First-principles data

At the r2SCAN level, Bi3Co (P21/c) shows an E_form of 0.15 eV atom⁻¹.

At the r2SCAN level, AuMnS2 (P63/mmc) shows a density of 6.53 g/cc, an E_hull (compound itself excluded from the hull) of 10 meV/atom, a cohesive energy of 3.75 eV atom⁻¹ and a total density of states (TDOS) at EF of 0.39 per eV per atom.

According to r2SCAN, Au2In3 (P63/mmc) has a magnetization M of 0.00 Bohr magnetons per atom.

At the r2SCAN level, LuPtAl (Pnma) shows a volume of 18.7 Å^3/atom.

At the r2SCAN+rVV10 level, AlNaSiTeSe2S (P1) shows an E_form of -0.86 eV atom⁻¹.

According to r2SCAN, OsTi7Ga8O28 (P1) has a volume of 12.5 Å^3/atom.

According to a search for surface states (r2SCAN), InAlP2 (P-4m2) (remark: may differ on a face or cut of like energy) has a computed in-gap extent of unoccupied surface states below the bulk CBM of 0.63 eV, a computed intrusion of filled surface bands into the bulk gap of 0.04 eV and a computed total extent of surface states into the band gap of 0.66 eV.

At the r2SCAN level, Ti2AsTe (P-6m2) shows a volume of 20.1 Å^3/atom.

According to r2SCAN, Li3SbAs2O9 (P-3) has an electronic dielectric permittivity εel (r2SCAN meta-GGA) of 3.40.

According to r2SCAN, Ga7MnGd8O24(011) (P21/c) has a specific surface energy of 1.47 J m-2.

At the r2SCAN+rVV10 level, the (11-1) surface of BeSb2 (C2/c) shows a specific surface energy of 0.66 J m-2.

According to r2SCAN+rVV10, Cu3La(001) (P21/m) has a WF of 3.37 eV.

According to r2SCAN, for its lowest face, Sc5Zr11HgB30Bi (P3m1) has a surface energy γ of 0.32 J m-2 and a workfunction ϕ of 4.34 eV.

According to r2SCAN, W11Ti9N20 (Pm) has a density of 11.53 g/cc, a cohesive energy of 6.74 eV atom⁻¹ and a total density of states (TDOS) at EF of 0.125 per eV per atom.

According to r2SCAN, GaIr3Sc2(131) (Cmmm) has a specific surface energy of 1.82 J m-2.

According to RPBE, H-phase AlTi2C(0001) has a hydrogen adsorption energy calculated with the RPBE functional of -1.29 eV.

According to G₀W₀@r2SCAN, La3ZnAlSeS6 (P63) has a computed Eg (G0W0) of 2.95 eV.

According to PBEsol, Fe2CeP2 (I4/mmm) has a B0 of 133 GPa.

According to r2SCAN, TiRu4AlGe2 (I4/mmm) has a density of 9.57 g/cc, an E_hull (compound itself excluded from the hull) of 28 meV/atom, a cohesive energy of 5.77 eV atom⁻¹ and a total density of states (TDOS) at EF of 0.34 per eV per atom.

According to r2SCAN+rVV10, RaGe3 (P63/mmc) has an E_form of -0.34 eV atom⁻¹.

According to r2SCAN, Ga5Ti2Ge (Cmmm) has a rigidity modulus of 83 GPa and a modulus of elasticity in tension of 200 GPa.

At the r2SCAN+rVV10 level, Cd2Hf3S8 (P4332) shows a volume of 23.7 Å^3/atom.

At the r2SCAN level, TlNaO2(10-17) (R-3m) shows a specific surface energy of 0.70 J m-2.

At the r2SCAN+rVV10 level, the (111) surface of RbAuCl4 (C2/c) shows an ionisation energy of 7.54 eV.

At the r2SCAN level, Zr12Cu5N18(11-20) (P-62m) shows a specific surface energy of 1.47 J m-2.

According to r2SCAN, ordered Ge0.75Si0.25O2 (P21/c) has an electron density-of-states effective mass of 0.32 m_0, a hole DOS mass of 1.36 m_0, a minimum energy separation to the next conduction band for states near the CBM of 2.09 eV, a smallest principal value of the conduction-band effective mass tensor of 0.28 m_0, a m*e along the heaviest axis of 0.36 m_0 and an energy separation between the CBM and the opposite-spin conduction band edge of 0.00 eV.

At the r2SCAN level, W4B3(40-1) (C2/m) shows a specific surface energy of 2.82 J m-2.

According to r2SCAN, Ir9Ba4O27(0001) (P-3m1) has a WF of 3.78 eV.

At the r2SCAN level, Ti3C2N(001) (P4/nmm) shows a specific surface energy of 1.24 J m-2.

According to HSE06, CuAgSb2S4 (Pmc21) has a computed band gap of 1.57 eV.

According to SCAN, MoZrO4 (P21/c) has a density of 5.99 g/cc and a total density of states (TDOS) at EF of 0.10 per eV per atom.

At the r2SCAN level, AlZn2SiPSe4 (C2221) shows a B0 of 54 GPa.